Computed values

Compound & Space group & Method & Remark & Result \\
\hline
YBiO3 & C2/c & r²SCAN & - & stiffness coefficient c$_{46}$ 13.2 GPa \\
RuV$_6$Si & Pm-3, no. 200 & r²SCAN & - & stiffness coefficient c$_{11}$ 382 GPa; stiffness coefficient c$_{12}$ 143 GPa; stiffness coefficient c$_{44}$ 88.6 GPa \\
Sc4TiCu5 & P4/mmm & r²SCAN & - & stiffness coefficient c$_{11}$ 144 GPa; stiffness coefficient c$_{12}$ 78.9 GPa; stiffness coefficient c$_{13}$ 81.3 GPa; stiffness coefficient c$_{33}$ 148 GPa; stiffness coefficient c$_{44}$ 52.0 GPa; stiffness coefficient c$_{66}$ 52.1 GPa \\
VBaOF$_4$ & Pca2$_1$, no. 29 & r2SCAN+U & - & stiffness coefficient c$_{11}$ 134 GPa; stiffness coefficient c$_{12}$ 42.8 GPa; stiffness coefficient c$_{13}$ 36.9 GPa; stiffness coefficient c$_{22}$ 59.9 GPa; stiffness coefficient c$_{23}$ 44.1 GPa; stiffness coefficient c$_{33}$ 121 GPa \\
Ta$_4$HfB$_6$ & Cmmm, no. 65 & r²SCAN & - & stiffness coefficient c$_{11}$ 595 GPa; stiffness coefficient c$_{12}$ 119 GPa; stiffness coefficient c$_{13}$ 173 GPa; stiffness coefficient c$_{22}$ 610 GPa; stiffness coefficient c$_{23}$ 154 GPa; stiffness coefficient c$_{33}$ 522 GPa \\
NbCrScO$_6$ & P-31c, no. 163 & r2SCAN+U & - & stiffness coefficient c$_{11}$ 317 GPa; stiffness coefficient c$_{12}$ 200 GPa; stiffness coefficient c$_{13}$ 122 GPa; stiffness coefficient c$_{33}$ 215 GPa; stiffness coefficient c$_{44}$ 71.5 GPa; stiffness coefficient c$_{15}$ 52.0 GPa \\
YCrF5 & P21/c & r2SCAN+U & - & stiffness coefficient c$_{11}$ 63.7 GPa; stiffness coefficient c$_{12}$ 25.2 GPa; stiffness coefficient c$_{13}$ 12.2 GPa; stiffness coefficient c$_{22}$ 27.4 GPa; stiffness coefficient c$_{23}$ 8.7 GPa; stiffness coefficient c$_{33}$ 71.8 GPa \\
Rh$_3$V$_2$ & Immm, no. 71 & r²SCAN & - & stiffness coefficient c$_{11}$ 432 GPa; stiffness coefficient c$_{12}$ 213 GPa; stiffness coefficient c$_{13}$ 114 GPa; stiffness coefficient c$_{22}$ 372 GPa; stiffness coefficient c$_{23}$ 218 GPa; stiffness coefficient c$_{33}$ 390 GPa \\
In$_2$Sb & P-3m1, no. 164 & r2SCAN+rVV10 & - & stiffness coefficient c$_{11}$ 64.7 GPa; stiffness coefficient c$_{12}$ 37.0 GPa; stiffness coefficient c$_{13}$ 28.6 GPa; stiffness coefficient c$_{33}$ 61.1 GPa; stiffness coefficient c$_{44}$ 20.7 GPa; stiffness coefficient c$_{14}$ -3.7 GPa \\
Ba3GaSb3 & Pnma & r2SCAN+rVV10 & - & stiffness coefficient c$_{11}$ 73.8 GPa; stiffness coefficient c$_{12}$ 13.5 GPa; stiffness coefficient c$_{13}$ 17.6 GPa; stiffness coefficient c$_{22}$ 68.6 GPa; stiffness coefficient c$_{23}$ 17.6 GPa; stiffness coefficient c$_{33}$ 69.2 GPa \\
IrPd2Al4 & Cmmm & r²SCAN & - & stiffness coefficient c$_{44}$ 80.2 GPa; stiffness coefficient c$_{55}$ 78.7 GPa; stiffness coefficient c$_{66}$ 100 GPa \\
SnRh$_2$LaP & P4/nmm, no. 129 & r²SCAN & - & stiffness coefficient c$_{11}$ 215 GPa; stiffness coefficient c$_{12}$ 81.6 GPa; stiffness coefficient c$_{13}$ 93.3 GPa; stiffness coefficient c$_{33}$ 184 GPa; stiffness coefficient c$_{44}$ 52.9 GPa; stiffness coefficient c$_{66}$ 52.9 GPa \\
Hf4Ni3Rh & Pmm2 & r²SCAN & - & stiffness coefficient c$_{44}$ 69.2 GPa; stiffness coefficient c$_{55}$ 4.8 GPa; stiffness coefficient c$_{66}$ 84.4 GPa \\
monoclinic double perovskite MnSr$_2$TeO$_6$ & - & r2SCAN+U & - & stiffness coefficient c$_{44}$ 73.3 GPa; stiffness coefficient c$_{55}$ 73.0 GPa; stiffness coefficient c$_{66}$ 51.0 GPa; stiffness coefficient c$_{15}$ -3.5 GPa; stiffness coefficient c$_{25}$ 1.9 GPa; stiffness coefficient c$_{35}$ -0.8 GPa \\
Pd$_2$Ir$_3$La & P6/mmm, no. 191 & r²SCAN & - & stiffness coefficient c$_{11}$ 304 GPa; stiffness coefficient c$_{12}$ 175 GPa; stiffness coefficient c$_{13}$ 134 GPa; stiffness coefficient c$_{33}$ 360 GPa; stiffness coefficient c$_{44}$ 86.8 GPa \\
C$_{24}$H$_{32}$Br$_2$N$_4$O$_6$ & P-1, no. 2 & r2SCAN+rVV10 & - & stiffness coefficient c$_{44}$ 9.0 GPa; stiffness coefficient c$_{55}$ 13.3 GPa; stiffness coefficient c$_{66}$ 11.0 GPa; stiffness coefficient c$_{14}$ -3.2 GPa; stiffness coefficient c$_{15}$ 8.7 GPa; stiffness coefficient c$_{16}$ -6.5 GPa \\
Pb2(SeO4)F2 & C2/c & r²SCAN & - & stiffness coefficient c$_{46}$ 4.6 GPa \\
FeLi$_3$K$_2$O$_4$ & P2$_1$/c, no. 14 & r2SCAN+U & - & stiffness coefficient c$_{11}$ 131 GPa; stiffness coefficient c$_{12}$ 30.0 GPa; stiffness coefficient c$_{13}$ 38.3 GPa; stiffness coefficient c$_{22}$ 99.9 GPa; stiffness coefficient c$_{23}$ 40.7 GPa; stiffness coefficient c$_{33}$ 121 GPa \\
Ga$_3$In$_4$Zn & C2/m, no. 12 & r²SCAN & elastically unstable & stiffness coefficient c$_{46}$ -4.2 GPa \\
Ga$_3$Ni$_{12}$As & P4/mmm, no. 123 & r²SCAN & - & stiffness coefficient c$_{11}$ 293 GPa; stiffness coefficient c$_{12}$ 157 GPa; stiffness coefficient c$_{13}$ 159 GPa; stiffness coefficient c$_{33}$ 297 GPa; stiffness coefficient c$_{44}$ 122 GPa; stiffness coefficient c$_{66}$ 127 GPa \\
RhNi$_2$Ag$_2$O$_6$ & C2/m, no. 12 & r2SCAN+U & - & stiffness coefficient c$_{44}$ 5.5 GPa; stiffness coefficient c$_{55}$ 5.3 GPa; stiffness coefficient c$_{66}$ 61.1 GPa; stiffness coefficient c$_{15}$ 0.3 GPa; stiffness coefficient c$_{25}$ 4.5 GPa; stiffness coefficient c$_{35}$ 15.4 GPa \\
ScMg7 & I4/mmm & r²SCAN & - & stiffness coefficient c$_{11}$ 48.3 GPa; stiffness coefficient c$_{12}$ 44.5 GPa; stiffness coefficient c$_{13}$ 35.6 GPa; stiffness coefficient c$_{33}$ 53.2 GPa; stiffness coefficient c$_{44}$ 43.9 GPa; stiffness coefficient c$_{66}$ 41.2 GPa \\
PdY$_2$La & Pnma, no. 62 & r²SCAN & - & stiffness coefficient c$_{44}$ 14.0 GPa; stiffness coefficient c$_{55}$ 22.6 GPa; stiffness coefficient c$_{66}$ 23.5 GPa \\
Rh$_4$CaAs$_2$ & P4$_2$/mnm, no. 136 & r²SCAN & - & stiffness coefficient c$_{11}$ 222 GPa; stiffness coefficient c$_{12}$ 149 GPa; stiffness coefficient c$_{13}$ 133 GPa; stiffness coefficient c$_{33}$ 272 GPa; stiffness coefficient c$_{44}$ 61.9 GPa; stiffness coefficient c$_{66}$ 94.6 GPa \\